Simulation summary

1. Ba2 Br1 Cl1 Mg1 S2 (I4mm): PBEsol longitudinal speed of sound in a polycrystal 3.940 km/s, transverse speed of sound in a polycrystal 2.070 km/s, elastic Debye temperature 227.9 K